DFT results

At the r²SCAN+rVV10 level, Fm-3m RbI(100) on Pmc21 AlGaN2(010) [wurtzite (10-10)] shows a separation work of 0.69 J m-2, a shortest nearest-neighbor distance across the interface of 2.84 Å and an interfacial dipole energy of -1.51 eV.
According to r²SCAN+rVV10 with HSE06 band edges, TiW(100) [bcc (100)] on a trigonal SiO₂(011̄1) substrate (remark: this method failed a lab check: a barrier's change between two metals on one substrate) has an n-type Schottky barrier height of 2.68 eV and a p-type Schottky barrier height of 5.18 eV.
According to r²SCAN+rVV10 with HSE06 band edges, Ga(010) on Ta2O5(100) (B-type pentoxide structure) has an n-type Schottky barrier height of 0.54 eV.
At the r²SCAN+rVV10 with HSE06 band edges level, Cu(111) on LaInO3(001) (orthorhombic perovskite structure) shows an n-type Schottky barrier height of 1.53 eV.